Simulation summary

| Crystal | Space group | Case | Theory | Formation energy from the elements [eV/atom] | measured |
|---|---|---|---|---|---|
| tetragonal MgB2O4 (magnesium metaborate) | I-4 | - | r2SCAN meta-GGA | -2.70 | - |
| orthorhombic LaYO2Cl2 | Pmma | - | r2SCAN meta-GGA | -3.46 | - |
| TlUO3 | Fd-3m | - | r2SCAN meta-GGA | -2.75 | - |
| trigonal PbCdSe2 | P3m1 | - | r²SCAN+rVV10 | -0.65 | - |
| monoclinic Na5La6O6Br13 | P2 | nonmagnetic calculation | r2SCAN meta-GGA | -2.55 | - |
| tetragonal TlAlSe2 | I4/mcm | - | HSE06 hybrid DFT | -0.85 | - |
| Hf2Zr2Al3 | P6/mmm | - | DFT (PBE) | -0.41 | - |
| alpha-calcium chromite | - | - | r²SCAN+rVV10 | -2.76 | CaCr2O4 (phase not stated): formation enthalpy -1830 kJ/mol (298 K) |